DFT results

PBEsol predicts that FePtNi (I4mm) (+0.8% biaxial strain in the (110) plane) has a lowest optical phonon at the zone centre (negative if imaginary) of 126.3 cm⁻¹.
r²SCAN+D3(BJ) predicts that Ca3Al2GaSi2NbO14 (C2) (remark: doubtful: it includes the strain energy of another functional's geometry) has a formation energy of -3.2 eV/atom.
PBEsol predicts that ZrAl3-type InPd3 (I4/mmm) ((100) biaxial strain, ε∥ = +2%, ε⊥ = 0) has a calculated band gap of 0.0 eV.
PET-OMat-S (machine-learned potential) gives AgNb2 (I4/mcm) a lowest optical phonon at the zone centre (negative if imaginary) of 36.98 cm⁻¹.
r²SCAN0 gives Sc5GaN6 (P2/m) a calculated band gap of 2.3 eV.
LDA gives PdTa3 (Cmmm) a bulk modulus of 227 GPa.
PBEsol predicts that InCoTi2 (F-43m) has a calculated band gap of 0.0 eV.
PBEsol predicts that CsKLi2Se2 (P4mm) has a lowest optical phonon at the zone centre (negative if imaginary) of 66.38 cm⁻¹, a mean electronic relative permittivity of 4.314, a long-wavelength refractive index (mean over directions) of 2.077 and a birefringence (extraordinary less ordinary index) of -0.052.